DFT results

formula	symmetry	theory	ΔHf [eV atom⁻¹]
ordered MoSe₀.₅Te₁.₅	Pm, no. 6	PBE+D3(BJ)	-0.3